Computed values

When Fe on Si's site in 4H-SiC (space group P63mc) (4H polytype, charge +2, spin 1, on the hexagonal site of Si, about C3v symmetry, nucleus: C with 4 Si at 1.87 to 1.90 Å, 3.61 Å from the atom with the most spin, mean of 9 alike) is calculated with HSE (remark: may be spin-contaminated), the isotropic ¹³C hyperfine coupling constant is 0.63 MHz, the dipolar ¹³C hyperfine coupling constant T (A∥ = a_iso + 2T) is 0.59 MHz, the atomic spin population (Voronoi partitioning) is -0.001 electrons and the local p-channel spin population (PAW-sphere projection) is -0.001 electrons.